First-principles data

We ran HSE06//r²SCAN+rVV10 on the removal of one surface atom as SiH(g) on initially bare Si(100), with buckled dimers (p(2×2)), after adsorbing 5.1 H per nm² (1.18 nm² cell) (remark: not checked against measurements; an upper bound) and found that its energy cost of removal at the easiest site found, with any ligands abstracted from the surface is 6.71 eV.